DFT results

Q: What does r²SCAN give for monoclinic Al2Ga5In3Sb10 (Pm) (remark: doubtful: the gap is so narrow that the bands may be inverted)?
A: The hole conductivity effective mass (directional harmonic mean) is 0.069 mₑ.